Simulation summary

We ran r2SCAN on HSE06 geometries on Li on Ga's site in β-Ga2O3 (C2/m) (charge -1, spin 1/2, on the Ga site with 4 O at a mean 1.84 Å, about Cs symmetry, nucleus: Ga with 4 O at 1.78 to 1.88 Å, 3.48 Å from the atom with the most spin, mean of 2 alike) (remark: the isotropic part lacks core polarization; in a test radical the isotropic part was over 25% off the all-electron value) and found that its Fermi contact term for ⁶⁹Ga is -9.35 MHz and its anisotropic part (A∥ − a_iso)/2 of the ⁶⁹Ga hyperfine interaction is 0.34 MHz.

When [Mn(NO₃)₂(H₂O)₄] (solvent: water) (pentagonal bipyramidal, sextet, ligand bound by 3 O; ligand, in any protonation state: nitrate) is calculated with B3LYP-D4/C-PCM with no outer waters, the O–H bond length of the H with the most positive partial charge is 0.971 Å, the ZPVE is 336.4 kJ mol⁻¹ and the Mn coordination number is 7.

When La,Mo-codoped polar orthorhombic Hf₀.₅Zr₀.₅O₂ (Pca2₁) with 12.5% La and 6.25% Mo on the cation sites (stress-free, one quasi-random Hf13Zr13La4Mo2O64 cell, uniform polarization reversal with oxygen crossing the cation planes, through Pbcm) is calculated with r²SCAN (remark: the same calculation in r2SCAN+rVV10 missed its lab check; real films switch at far lower fields), the intrinsic coercive field from max. dE/dP along the path, forward switching is 16.2 MV/cm and the intrinsic switching field from the maximum slope of the energy path, backward is 22.3 MV/cm.

We ran DD-PBE0 on HSE06 geometries on Ti substituting for Hf paired with N substituting for O in hafnium zirconate (HfZrO₄) (Pc) (polar orthorhombic phase, Hf and Zr in alternate (001) planes, charge 0, spin 1/2, on the O site with 2 Hf and 1 Zr at a mean 2.11 Å, about C1 symmetry, nucleus: Zr with 6 O at 2.02 to 2.27 Å and 1 N at 2.29 Å, 2.29 Å from the atom with the most spin) (remark: hardly checked against measurements for such a metal; this charge is never the stable one; the isotropic part lacks core polarization) and found that its b(⁹¹Zr) (axial hf coupling, A∥ = a + 2b) is -0.58 MHz.